DFT results

r²SCAN gives a silicon dangling bond with three oxygen back bonds near the interface between SiO2 and Si(001) (model 2) (2.6 Å into the amorphous SiO2 from interface 1, total charge 0, reaction: Si• + H2S → Si-SH + H) (remark: one path at one site in one model; the bonds that change differ from those named; the released atom ends up bonded, not free; not checked against measurements) a transition-state energy relative to the isolated neutral dangling bond and gas-phase H2S of 0.89 eV and an EFS relative to neutral DB + H2S(g) of -0.29 eV.
HSE predicts that near-interface Si dangling bond (back bonds: 2 Si, 1 O) in Al2O3 on Si(001) (0.6 Å into the Si from interface 1, the upper (001) face of Si against Al2O3, total charge 0, reaction: Si• + H2S → Si-SH + H) (remark: one path at one site in one model; the bonds that change differ from those named; the released atom ends up bonded, not free; only one step of a longer route, starting from an intermediate; not checked against measurements) has a transition-state energy relative to the isolated neutral dangling bond and gas-phase H2S of 1.22 eV and an EFS relative to neutral DB + H2S(g) of 0.99 eV.
HISS predicts that a Si dangling bond with three Si back-bonds in the near-interface region of Si(001) covered by HfSiO4 (0.6 Å into the Si from interface 1, the upper (001) face of Si against HfSiO4, total charge 0, reaction: Si• + H2S → Si-SH + H) (remark: one path at one site in one model; a route with other bond changes is lower; the released atom ends up bonded, not free; an end point may not be fully relaxed; more than one step, with one saddle converged; not checked against measurements) has a transition-state energy relative to the isolated neutral dangling bond and gas-phase H2S of 1.32 eV.
HSE predicts that an As dangling bond with one As, one Ga and one In back-bond near the Al2O3/As-terminated In0.5Ga0.5As(001) interface (1.4 Å into the In0.5Ga0.5As from interface 2, the lower As-terminated (001) face of In0.5Ga0.5As against Al2O3, total charge 0, reaction: among the atoms of As• + H2S, a step that forms As-S) (remark: one path at one site in one model; a more direct path may be much lower; a doubtful saddle; no saddle lies above both ends; not checked against measurements) has a transition-state energy relative to the isolated neutral dangling bond and gas-phase H2S of 0.07 eV.